Calculated properties

| compound | symmetry | functional | result |
|---|---|---|---|
| TiSb2 | I4/mcm | GGA-PBE | formation energy per atom -0.39 eV/atom |
| matlockite-type BaClF | P4/nmm | vdW-DF-cx | magnetization M 0.00 Bohr magnetons per atom |
| Cu6La2Ba | P6/mmm | r²SCAN | ρ 6.68 g/cm^3; atomization energy per atom 3.82 eV/atom; total density of states (TDOS) at EF 0.67 per eV per atom |
| TiGa2O5 | Cmcm | r²SCAN | average volume per atom 11.1 Å^3/atom |